Simulation summary

[PBEsol] CaMg3SnN4 [Cm]: lowest q = 0 optical phonon frequency ν_opt (minus sign if imaginary) = 59.36 cm⁻¹
[HISS] scandium gallium aluminum arsenide Sc2Ga2AlAs5 [I-4m2]: theoretical bandgap energy = 1.87 eV
[PBEsol] Ni2TiAl [Fm-3m]: average DOS within approximately ±0.2 eV of the Fermi level = 0.854 states/eV per atom, Fermi velocity averaged over the Fermi surface = 3.072 10⁵ m/s
[PET-MAD-S 1.6 (machine-learned potential)] Ga3Al3N2Sb4 [P3m1]: lowest q = 0 optical phonon frequency ν_opt (minus sign if imaginary) = 11.64 cm⁻¹
[r2SCAN] davemaoite (CaSiO3) [Pm-3m], biaxial ε_∥ = +4.5%, (110) plane: theoretical bandgap energy = 3.55 eV
[HSE06] HfZr2Cu intermetallic [P4/mmm], biaxial ε_∥ = -0.8%, (001) plane: volume = 20.1 Å³/atom
[PET-OMAD-S (machine-learned potential)] Al5N4As [I-4m2] (remark: without LO-TO splitting): highest-frequency Γ mode without LO–TO splitting = 727 cm⁻¹
[PET-MAD-S 1.6 (machine-learned potential)] Rb2In4IClBr4 [Cmmm]: volume = 38.7 Å³/atom